Simulation summary

crystal	space group	case	theory	remark	result
GeSe	-	sheet, +1.5% biaxial strain in its plane	HSE06@PBE	-	ionization potential 5.02 eV
MgPbPAs	R3m	-	PET-MAD-S 1.6 (machine-learned potential)	-	C44 18.34 GPa; Hill-averaged Poisson ratio 0.320; speed of sound (longitudinal, polycrystalline) 3.819 km s⁻¹; S-wave velocity of the polycrystalline material 1.965 km s⁻¹; Debye temperature ΘD from the average sound velocity 215.9 K
KGaF₄ (potassium tetrafluorogallate)	No. 119	-	PET-MAD-S 1.6+D3(BJ) (machine-learned potential)	-	frequency of the lowest Γ-point optical mode (negative values denote imaginary frequencies) -42.96 cm^-1
BaCaTi2O6	Imm2	-1% biaxial strain in the (001) plane	rigid-ion Morse (force field)	doubtful	strain energy per atom 2.749 meV per atom; average in-plane stress (tensile positive) -3.676 GPa
RbCl (rubidium chloride)	No. 225	on the lattice of CsCl	r²SCAN	-	mean nearest-neighbor separation 3.501 Å; average distance from the Rb site to its 6 nearest neighbors 3.501 Å
Mo2 S8 Ta1 W1	No. 44	+3.6% biaxial strain in the (010) plane, other dimensions held	PBE+D3(BJ)	-	DOS near EF (about ±0.4 eV) 0.211 states/eV per atom; strain energy per atom 37.67 meV per atom; average in-plane stress (tensile positive) 8.827 GPa
NaW2O4	Fd-3m	-	PBEsol	-	average volume per atom 11.8 A^3/atom
Al1 Hf2 K1 O6	No. 225	-	MACE-MPA-0 (machine-learned potential)	without LO-TO splitting	top zone-centre optical mode 844 cm^-1
Cd1 Ga1 La1	No. 187	-	PBEsol	-	calculated energy gap 0.00 eV
Ge2 Si6 V1 W3	No. 8	+1% biaxial strain in the (100) plane	PET-OMat-S (machine-learned potential)	-	strain energy per atom 3.548 meV per atom; average in-plane stress (tensile positive) 4.008 GPa
Nb1 O4 W1	No. 65	+3.6% biaxial strain in the (001) plane	PBE	-	DOS near EF (about ±0.2 eV) 0.495 states/eV per atom; strain energy per atom 46.80 meV per atom; average in-plane stress (tensile positive) 17.15 GPa
ordered Sr₀.₅Ca₀.₅TiO₃	No. 123	at 5 GPa	rigid-ion Morse (force field)	-	average volume per atom 11.4 A^3/atom